According to DFT (r2SCAN), Ag2ZrIn (Fm-3m) has an imaginary part of the dielectric constant due to interband transitions at 3 eV of 13 and an imaginary part of the dielectric constant due to interband transitions at 5 eV of 12.

At the r2SCAN with spin–orbit coupling level, ScP3O9 (Cc) shows a valence-band spin splitting of 0.00 meV and a conduction band spin-splitting energy of 0.00 meV.

According to DFT (r2SCAN), Heusler YPd2Pb (Fm-3m) has an average Bader charge of Y of 1.73 e, an average Bader charge of Pd of -0.82 e and an average Bader charge of Pb of -0.09 e.

According to DFT (r2SCAN), Ba2Zn15Ga2 (R-3m) has a V_zz(Ba) of 0.58 ×10²¹ V/m², a η of the EFG at Ba of 0.00, a magnitude of e²qQ/h at the Ba site of 3.34 MHz, a highest ν_NQR(Ba) of 1.67 MHz, a V_zz(Ga) of -5.23 ×10²¹ V/m² and a η of the EFG at Ga of 0.00.

At the DFT (r2SCAN) level, Sc3FeCo2 (P4/mmm) shows a minimum scandium–cobalt bond distance d_min of 2.70 angstrom and a minimum scandium–iron bond distance d_min of 2.85 angstrom.

At the r2SCAN+rVV10 level, GeSiAsP (P3m1) shows an in-plane (ab) hole effective mass of 1.1 mₑ and a hole effective mass along [001] of 0.14 mₑ.

At the DFT (r2SCAN) level, PtPb2 (I4/mcm) shows a computed E_g (with SOC) of 0.00 eV.

According to DFT (r2SCAN), TaAlB4 (P6/mmm) has a density of states at the Fermi level with spin-orbit coupling of 0.12 per eV per atom and a SOC-corrected cohesive energy of 6.36 eV per atom.